Computed values

Q: What does HSE06 give for orthorhombic Yb2AgAuIn4 [Amm2] (under uniaxial strain of -1.5% in the [010] direction)?
A: The computed E_gap is 0.0 eV.

Task: estimate the vdW-DF-C09 result for Pt4S5Te3 [Pm] (remark: doubtful: it includes the strain energy of another functional's geometry).
Answer: enthalpy of formation -0.4 eV atom⁻¹

Q: What does r2SCAN give for stannite-type Cu2HgSnSe4 (biaxial ε∥ = -1%, (001) plane)?
A: The E(ε) − E(0) is 1.017 meV/atom and the mean biaxial stress (tension positive) is -0.602 GPa.

Q: What does r2SCAN give for tetragonal Al2GaSb2As [I4mm]?
A: The enthalpy of formation is 0.0 eV atom⁻¹.

Q: What does MS2 give for orthorhombic Pb2FeTaO6 [Pmm2] (remark: not the ground state)?
A: The magnetic moment per atom is 0.5 μB per atom.

Task: estimate the PBEsol result for monoclinic Pb2Si3O8 [C2/m].
Answer: direction-averaged hole mass mh (harmonic mean) 1.258 m0

Q: What does r2SCAN+rVV10 give for In4N3P [R3m]?
A: The cell volume per atom is 18 Å^3/atom.

Q: What does GW (G0W0 from r2SCAN) give for monoclinic AuBr3 [P2_1/c]?
A: The computed Eg (direct) is 2.073 eV.